[DFT-r2SCAN] Sc8CAs3Se4 (R-3m, rhombohedral): worst-axis ρ_0λ = 23.2 ×10⁻¹⁶ Ω m²
[DFT-HSE06] Rb2FeP2O6 (C2/m, monoclinic): calculated bandgap energy = 4.16 eV
[DFT-r2SCAN] Li5Ni3N3 (P-62m): ε″ (interband, 3 eV) = 3.6, ε″ (interband, 5 eV) = 4.0
[DFT-HSE06] CaAl2SiO6 (Cc, monoclinic): calculated bandgap energy = 6.65 eV